Simulation summary

Fe5Co7Pt2 [C2/m], neutral Pt antisite on the Fe site (Pt_Fe) (next to 8 Co), 28-atom cell, from the pure elements by SevenNet-l3i5 (machine-learned potential) -> E_form 0.24 eV
orthorhombic perovskite ScVO3, neutral O vacancy defect (Va_O) (site 2 of 2), 40-atom cell, from the pure elements by r2SCAN+rVV10 (remark: doubtful: it includes the strain energy of another functional's geometry) -> E_form 6.08 eV
SnGe3O8 [P2/m], neutral O vacancy defect (v_O) (site 4 of 4), 48-atom cell, from the pure elements by r2SCAN -> E_form 5.15 eV
LaYO3 [P-6m2], neutral Y vacancy defect (v_Y), 45-atom cell, from the pure elements by PBEsol -> E_form 11.86 eV
Co4InS8 [F-43m], neutral Co-on-S antisite (3-fold site), 26-atom cell, from the pure elements by MACE-MPA-0 (machine-learned potential) -> E_form 2.64 eV
Li2BF5 [I4_1/amd], neutral F vacancy defect (v_F) (4-fold site), 32-atom cell, from the pure elements by LAK (remark: doubtful: it includes the strain energy of another functional's geometry) -> E_form 7.44 eV
BaAu2GeSn [P4/nmm], neutral Ba vacancy defect (v_Ba), 30-atom cell, from the pure elements by PBEsol -> E_form 3.81 eV
Sr2Pd4AuGa3 [P-4m2], neutral Au self-interstitial (Au_i), 30-atom cell, from the pure elements by PBEsol (remark: doubtful: a label or description may not fit the structure that was computed) -> E_form 0.37 eV
PbSe [P-3m1], neutral Se antisite on the Pb site (Se_Pb), 36-atom cell, Pb-rich by HSE06 (remark: doubtful: it includes the strain energy of another functional's geometry) -> E_form 5.08 eV
Sc6IrO12 [R-3], neutral H at an interstitial site (H_i), 38-atom cell, from the pure elements by SevenNet-0 (machine-learned potential) -> E_form -1.15 eV
Cd3Zn2SSe4 [Cm], neutral Cd vacancy (next to 3 S and 1 Se), 30-atom cell, from the pure elements by HSE06 (remark: doubtful: it includes the strain energy of another functional's geometry) -> E_form 4.66 eV
Hg4SSeTe2 [I-42m], neutral Hg vacancy defect (v_Hg), 32-atom cell, from the pure elements by LDA (remark: doubtful: it includes the strain energy of another functional's geometry) -> E_form 1.91 eV
HfZr3Zn8 [P3m1], neutral Zr vacancy defect (v_Zr) (next to 1 Hf, 12 Zn and 3 Zr), 36-atom cell, from the pure elements by HSE06 (remark: doubtful: it includes the strain energy of another functional's geometry) -> E_form 1.45 eV
LaRu2SiAs [I4mm], neutral Ru vacancy defect (v_Ru), 25-atom cell, from the pure elements by r2SCAN+SOC (remark: doubtful: it includes the strain energy of another functional's geometry) -> E_form 1.76 eV
Fr5HF4 [I4/m], neutral Fr vacancy defect (v_Fr) (next to 4 F and 2 H), 30-atom cell, from the pure elements by HSE06 -> E_form 2.97 eV
BiAs3 [R-3m], neutral As vacancy defect (v_As), 32-atom cell, As-rich by r2SCAN (remark: doubtful: it relaxed to a cell whose proportions differ from the given one's by over 8%) -> E_form 1.14 eV
In5AlAs6 [C2], neutral As antisite on the In site (As_In) (site 4 of 5), 36-atom cell, from the pure elements by PET-OMat-S+D3(BJ) (machine-learned potential) -> E_form 1.47 eV
Zr5Pb3As [P6_3/mcm], neutral Pb vacancy defect (v_Pb), 36-atom cell, from the pure elements by HSE06 (remark: doubtful: it includes the strain energy of another functional's geometry) -> E_form 3.70 eV
HfPtGe [Pnma], neutral Hf antisite on the Pt site (Hf_Pt), 24-atom cell, from the pure elements by rev-vdW-DF2 (remark: doubtful: it includes the strain energy of another functional's geometry) -> E_form 1.88 eV
WTlOBr4 [C2/m], neutral O vacancy, 28-atom cell, from the pure elements by rVV10 -> E_form 5.59 eV
Al2B2P3Sb [R3m], neutral P antisite on the Al site (P_Al) (3-fold site), 32-atom cell, from the pure elements by TM (remark: doubtful: it includes the strain energy of another functional's geometry) -> E_form 2.29 eV
Y2Ir4Ge3Si [P-4m2], neutral Ir vacancy defect (v_Ir) (site 1 of 3), 30-atom cell, from the pure elements by HSE06 (remark: doubtful: it includes the strain energy of another functional's geometry) -> E_form 1.95 eV
HfFeB4 [Cmmm], neutral B vacancy defect (v_B) (site 3 of 3), 24-atom cell, from the pure elements by HSE06 (remark: doubtful: it includes the strain energy of another functional's geometry) -> E_form 2.33 eV
MgSc6HfN8 [C2/m], neutral N vacancy (next to 2 Hf and 4 Sc), 48-atom cell, from the pure elements by PBEsol -> E_form 3.63 eV
Ca2Cu4AlGe3 [P-4m2], neutral Al-on-Cu antisite (site 3 of 3), 30-atom cell, from the pure elements by r2SCAN+SOC (remark: doubtful: it includes the strain energy of another functional's geometry) -> E_form 0.22 eV
Ga8P5As3 [R3m], neutral P vacancy (site 2 of 5), 48-atom cell, from the pure elements by LDA (remark: doubtful: it includes the strain energy of another functional's geometry) -> E_form 3.67 eV
La2Ni3P4 [P-4m2], neutral Ni vacancy defect (v_Ni) (site 2 of 3), 36-atom cell, from the pure elements by r2SCAN+rVV10 -> E_form 0.96 eV
CaAu4Al8Si [P4mm], neutral Au antisite on the Al site (Au_Al) (site 1 of 4), 28-atom cell, from the pure elements by r2SCAN-L (remark: doubtful: it includes the strain energy of another functional's geometry) -> E_form -0.08 eV
PtPdAgB [R3m], neutral Pd antisite on the Ag site (Pd_Ag), 28-atom cell, from the pure elements by HSE06 (remark: doubtful: it includes the strain energy of another functional's geometry) -> E_form 0.14 eV
TaNbMoP3 [Amm2], neutral Mo antisite on the Ta site (Mo_Ta), 30-atom cell, from the pure elements by PET-OMat-S (machine-learned potential) -> E_form 0.60 eV
LiHg2AlSe4 [I-4], neutral Hg antisite on the Li site (Hg_Li), 40-atom cell, from the pure elements by r2SCAN+SOC (remark: doubtful: it includes the strain energy of another functional's geometry) -> E_form 2.94 eV
CuGa4AlO8 [F-43m], neutral Ga vacancy, 28-atom cell, from the pure elements by r2SCAN+rVV10 (remark: doubtful: a missing or small moment may come from starting with too little spin, or none) -> E_form 4.46 eV